| Formula | Symmetry | Case | Functional | Remark | A_iso(⁶⁹Ga) [MHz] | Anisotropic part (A∥ − a_iso)/2 of the ⁶⁹Ga hyperfine interaction [MHz] |
|---|---|---|---|---|---|---|
| wurtzite GaN | P63mc | Mg on Ga's site, charge 0, spin 1/2, about C1 symmetry, nucleus: Ga with 4 N at 1.91 to 1.96 Å, 1.91 Å from the atom with the most spin, mean of 2 alike, the higher in isotropic coupling's size of 2 such | r2SCAN on HSE06 geometries | may not be the lowest state of this charge; the cell is far too small for this state; the isotropic part lacks core polarization; in a test radical the isotropic part was over 25% off the all-electron value | -27.8 | 1.17 |